We ran PET-OMAD-S (machine-learned potential) on tetragonal silicon(IV) oxide (P4<sub>1</sub>2<sub>1</sub>2) (under 6 GPa) and found that its enthalpy relative to the I4/mmm structure is -180.3 meV/atom.

We ran r2SCAN meta-GGA on monoclinic Nb<sub>2</sub>S<sub>5</sub> (P2/m) (under 7.5 GPa) (remark: doubtful: it includes the strain energy of another functional's geometry) and found that its enthalpy relative to the I4/mmm structure is -510.8 meV/atom.

We ran DFT (PBE) on monoclinic divanadium pentoxide (P2/m) (under 5 GPa) and found that its enthalpy relative to the I4/mmm structure is -172.1 meV/atom.

When orthorhombic vanadium(V) sulfide (Pbam) (under 1.5 GPa) is calculated with PET-OMat-S (machine-learned potential), the enthalpy relative to the I4/mmm structure is -140.9 meV/atom.